Calculated properties

| Crystal | Symmetry | Case | Method | Remark | Distance from the C atom to its nearest neighbour, Sb (charge +1) [Å] |
|---|---|---|---|---|---|
| zinc-blende InSb | F-43m | interstitial C | hybrid DFT (HSE06) | this charge state isn't settled | 2.10 |